{"formula": "ZrAs", "sg": "Fm-3m", "xc": "r2SCAN", "remark": "doubtful: it includes the strain energy of another functional's geometry", "ΔE (vs. P63/mmc phase) [meV per atom]": 66.72}
{"formula": "GaAl", "sg": "R-3m", "case": "(10-10) in-plane biaxial strain of +1.5%", "xc": "PBE", "remark": "doubtful", "length of lattice vector a [Å]": 2.926, "lattice constant c [Å]": 14.01, "strain component in the direction normal to (10-10) [%]": -2.665}
{"formula": "LaLuS3", "sg": "P21/m", "xc": "MACE-MPA-0+D3(BJ) (machine-learned potential)", "shear modulus (VRH average) [GPa]": 25.04, "Hill Young's modulus EH [GPa]": 65.30, "Poisson's ratio νH in the Hill approximation": 0.304, "longitudinal wave velocity of the polycrystalline aggregate [km/s]": 4.010, "polycrystalline transverse sound velocity [km/s]": 2.129, "θD^el [K]": 243.4}
{"formula": "SrHfMo2P6", "sg": "Pma2", "xc": "PET-OMAD-S (machine-learned potential)", "volume [Å³/atom]": 17.2}
{"formula": "GeSi8C", "sg": "Imm2", "xc": "PBE", "remark": "without LO-TO splitting", "maximum zone-center phonon frequency (no LO-TO splitting) [1/cm]": 546}
{"formula": "Cs2HgPBr6", "sg": "P4/mmm", "xc": "r2SCAN", "heat of formation [eV/atom]": -1.15}
{"formula": "Mn6CoHgO12", "sg": "R-3", "xc": "PBE+U", "length of lattice vector a [Å]": 10.66, "lattice constant c [Å]": 6.375}
{"formula": "Mo2SSe3", "sg": "P-6m2", "case": "(0001) in-plane biaxial strain of -0.5%", "xc": "PBE+D3(BJ)", "conduction-band effective mass [m_e]": 0.64}